{"formula": "KMo₃S₃", "sg": "P6₃/m", "xc": "r2SCAN+rVV10, for the best-conducting or the mean polarisation", "photon energy at which the interband ε2 reaches 1 for the best-conducting or the mean polarization [eV]": 2.04, "lowest plasmon energy for the electric field along the most conductive direction or averaged over directions [eV]": 0.85}
{"formula": "SrCaCu₂O₄", "sg": "I4/mmm", "xc": "r2SCAN, for the best-conducting or the mean polarisation", "photon energy at which the interband ε2 reaches 1 for the best-conducting or the mean polarization [eV]": 2.00}
{"formula": "Sc₂NBr₂", "sg": "P3̄m1", "xc": "r2SCAN+rVV10, for the best-conducting or the mean polarisation", "photon energy at which the interband ε2 reaches 1 for the best-conducting or the mean polarization [eV]": 0.92, "lowest plasmon energy for the electric field along the most conductive direction or averaged over directions [eV]": 1.72}
{"formula": "YTeSe", "sg": "Cmcm", "xc": "r2SCAN+rVV10, for the best-conducting or the mean polarisation", "photon energy at which the interband ε2 reaches 1 for the best-conducting or the mean polarization [eV]": 0.66, "lowest plasmon energy for the electric field along the most conductive direction or averaged over directions [eV]": 2.34}
{"formula": "Li4CuH3", "sg": "R-3m", "xc": "r2SCAN, for the best-conducting or the mean polarisation", "photon energy at which the interband ε2 reaches 1 for the best-conducting or the mean polarization [eV]": 0.65, "lowest plasmon energy for the electric field along the most conductive direction or averaged over directions [eV]": 2.42}
{"formula": "KCuI₄", "sg": "Cm", "xc": "r2SCAN+rVV10, for the best-conducting or the mean polarisation", "photon energy at which the interband ε2 reaches 1 for the best-conducting or the mean polarization [eV]": 0.82, "lowest plasmon energy for the electric field along the most conductive direction or averaged over directions [eV]": 3.94}
{"formula": "Ba2PbBiO6", "sg": "Fm-3m", "xc": "r2SCAN, for the best-conducting or the mean polarisation", "photon energy at which the interband ε2 reaches 1 for the best-conducting or the mean polarization [eV]": 0.54, "lowest plasmon energy for the electric field along the most conductive direction or averaged over directions [eV]": 1.72}
{"formula": "BaZnSbF", "sg": "P4/nmm", "xc": "r2SCAN+rVV10, for the best-conducting or the mean polarisation", "photon energy at which the interband ε2 reaches 1 for the best-conducting or the mean polarization [eV]": 1.99}
{"formula": "pyrite-type NiP₂", "xc": "r2SCAN, for the best-conducting or the mean polarisation", "photon energy at which the interband ε2 reaches 1 for the best-conducting or the mean polarization [eV]": 0.51}
{"formula": "Na₂Ga₃N₃", "sg": "P3m1", "xc": "r2SCAN, for the best-conducting or the mean polarisation", "photon energy at which the interband ε2 reaches 1 for the best-conducting or the mean polarization [eV]": 0.33, "lowest plasmon energy for the electric field along the most conductive direction or averaged over directions [eV]": 1.72}
{"formula": "CaPtAs", "sg": "P-6m2", "xc": "r2SCAN, for the best-conducting or the mean polarisation", "photon energy at which the interband ε2 reaches 1 for the best-conducting or the mean polarization [eV]": 0.97, "lowest plasmon energy for the electric field along the most conductive direction or averaged over directions [eV]": 13.92}
{"formula": "Ba7Ga4Sb9", "sg": "Pmmn", "xc": "r2SCAN+rVV10, for the best-conducting or the mean polarisation", "photon energy at which the interband ε2 reaches 1 for the best-conducting or the mean polarization [eV]": 0.67}
{"formula": "HfCu₄Be", "sg": "R3m", "xc": "r2SCAN, for the best-conducting or the mean polarisation", "photon energy at which the interband ε2 reaches 1 for the best-conducting or the mean polarization [eV]": 0.49, "lowest plasmon energy for the electric field along the most conductive direction or averaged over directions [eV]": 16.73}
{"formula": "Sc₂NCl₂", "sg": "P3̄m1", "xc": "r2SCAN+rVV10, for the best-conducting or the mean polarisation", "photon energy at which the interband ε2 reaches 1 for the best-conducting or the mean polarization [eV]": 1.00, "lowest plasmon energy for the electric field along the most conductive direction or averaged over directions [eV]": 1.92}
{"formula": "RbPt₄Si₄", "sg": "I4/m", "xc": "r2SCAN, for the best-conducting or the mean polarisation", "photon energy at which the interband ε2 reaches 1 for the best-conducting or the mean polarization [eV]": 0.49, "lowest plasmon energy for the electric field along the most conductive direction or averaged over directions [eV]": 14.02}
{"formula": "Cs₄Br₃F₂", "sg": "P1̄", "xc": "r2SCAN, for the best-conducting or the mean polarisation", "photon energy at which the interband ε2 reaches 1 for the best-conducting or the mean polarization [eV]": 1.62, "lowest plasmon energy for the electric field along the most conductive direction or averaged over directions [eV]": 2.41}
{"formula": "Ca₂C₆P", "sg": "P3̄m1", "xc": "r2SCAN+rVV10, for the best-conducting or the mean polarisation", "photon energy at which the interband ε2 reaches 1 for the best-conducting or the mean polarization [eV]": 1.40, "lowest plasmon energy for the electric field along the most conductive direction or averaged over directions [eV]": 8.25}
{"formula": "SrGaN", "sg": "P4/nmm", "xc": "r2SCAN, for the best-conducting or the mean polarisation", "photon energy at which the interband ε2 reaches 1 for the best-conducting or the mean polarization [eV]": 0.76, "lowest plasmon energy for the electric field along the most conductive direction or averaged over directions [eV]": 0.77}
{"formula": "BaNiP", "sg": "P-6m2", "xc": "r2SCAN, for the best-conducting or the mean polarisation", "photon energy at which the interband ε2 reaches 1 for the best-conducting or the mean polarization [eV]": 0.45, "lowest plasmon energy for the electric field along the most conductive direction or averaged over directions [eV]": 11.52}
{"formula": "Li2YS2", "sg": "P63/mmc", "xc": "r2SCAN+rVV10, for the best-conducting or the mean polarisation", "photon energy at which the interband ε2 reaches 1 for the best-conducting or the mean polarization [eV]": 1.32}
{"formula": "Mg₃InS₄", "sg": "P4/mmm", "xc": "r2SCAN+rVV10, for the best-conducting or the mean polarisation", "photon energy at which the interband ε2 reaches 1 for the best-conducting or the mean polarization [eV]": 3.58, "lowest plasmon energy for the electric field along the most conductive direction or averaged over directions [eV]": 1.75}
{"formula": "Ba₃ThB₂₄", "sg": "Im3̄m", "xc": "r2SCAN, for the best-conducting or the mean polarisation", "photon energy at which the interband ε2 reaches 1 for the best-conducting or the mean polarization [eV]": 0.71, "lowest plasmon energy for the electric field along the most conductive direction or averaged over directions [eV]": 1.33}
{"formula": "Cu2H", "sg": "P-3m1", "xc": "r2SCAN, for the best-conducting or the mean polarisation", "photon energy at which the interband ε2 reaches 1 for the best-conducting or the mean polarization [eV]": 1.01, "lowest plasmon energy for the electric field along the most conductive direction or averaged over directions [eV]": 2.48}
{"formula": "Ag₂ZnCl₆", "sg": "C2", "xc": "r2SCAN+rVV10, for the best-conducting or the mean polarisation", "photon energy at which the interband ε2 reaches 1 for the best-conducting or the mean polarization [eV]": 0.59, "lowest plasmon energy for the electric field along the most conductive direction or averaged over directions [eV]": 2.89}
{"formula": "SrAlSn", "sg": "P3m1", "xc": "r2SCAN, for the best-conducting or the mean polarisation", "photon energy at which the interband ε2 reaches 1 for the best-conducting or the mean polarization [eV]": 0.58}
{"formula": "NaYI₃", "sg": "P6₃22", "xc": "r2SCAN+rVV10, for the best-conducting or the mean polarisation", "photon energy at which the interband ε2 reaches 1 for the best-conducting or the mean polarization [eV]": 4.66, "lowest plasmon energy for the electric field along the most conductive direction or averaged over directions [eV]": 1.73}
{"formula": "Li₃Ag₂H₂", "sg": "R3̄m", "xc": "r2SCAN, for the best-conducting or the mean polarisation", "photon energy at which the interband ε2 reaches 1 for the best-conducting or the mean polarization [eV]": 0.41, "lowest plasmon energy for the electric field along the most conductive direction or averaged over directions [eV]": 3.18}
{"formula": "SrGaSn", "sg": "P3m1", "xc": "r2SCAN, for the best-conducting or the mean polarisation", "photon energy at which the interband ε2 reaches 1 for the best-conducting or the mean polarization [eV]": 0.62, "lowest plasmon energy for the electric field along the most conductive direction or averaged over directions [eV]": 11.87}
{"formula": "D022 NbPd3", "sg": "I4/mmm", "xc": "r2SCAN, for the best-conducting or the mean polarisation", "photon energy at which the interband ε2 reaches 1 for the best-conducting or the mean polarization [eV]": 0.30}
{"formula": "alpha-MoSi₂", "sg": "I4/mmm", "xc": "r2SCAN, for the best-conducting or the mean polarisation", "photon energy at which the interband ε2 reaches 1 for the best-conducting or the mean polarization [eV]": 0.78}
{"formula": "Hg₅Cd₃Se₄", "sg": "P3m1", "xc": "r2SCAN+rVV10, for the best-conducting or the mean polarisation", "photon energy at which the interband ε2 reaches 1 for the best-conducting or the mean polarization [eV]": 0.52, "lowest plasmon energy for the electric field along the most conductive direction or averaged over directions [eV]": 11.22}
{"formula": "HgI4", "sg": "C222", "xc": "r2SCAN+rVV10, for the best-conducting or the mean polarisation", "photon energy at which the interband ε2 reaches 1 for the best-conducting or the mean polarization [eV]": 2.16}